Simulation summary

Q: What does AM05 give for Hf2TiSiO8 [I-4m2] (+2.4% [110] uniaxial strain)?
A: The elastic strain energy is 2.878 meV/atom and the uniaxial tensile stress (negative in compression) is 3.674 GPa.

Q: What does PET-OMat-S (machine-learned potential) give for PbSi4C5 [P3m1]?
A: The cell volume per atom is 11.9 Å³/atom.